Q: What does DD-r2SCANH give for tetragonal Ba2HFI2 (space group P-4m2) (fixed Ba2HFBr2 cell)?
A: The theoretical minimum direct band gap is 5.229 eV.

Task: estimate the HISS+SOC result for trigonal ordered Al$_{0.5}$Ga$_{0.5}$Sb$_{0.75}$As$_{0.25}$ (space group P3m1).
Answer: theoretical minimum direct band gap 0.674 eV